Computed values

LaSbSi (space group Cmcm, orthorhombic), spin-orbit: if heavy | Ziman's formula (on r²SCAN's electron-phonon coupling, with PBEsol's spin-orbit correction) | temperature coefficient of the phonon-limited resistivity at 300 K (r2SCAN, with any spin-orbit correction) 0.359 % per K
AlCu4Zn3 (space group Im-3m, cubic) | r2SCAN | cell volume per atom 12.5 A^3/atom